{"formula": "WRh3", "sg": "P63/mmc", "case": "(10-10) slab, 4.7 Å thin film", "xc": "HSE06", "density of states N(E) averaged over approximately E_F ± 0.2 eV [states/eV per atom]": 0.908}
{"formula": "La2NiSn4", "sg": "Amm2", "case": "(010) slab, 11.3 Å thin film", "xc": "r2SCAN", "workfunction [eV]": 3.65}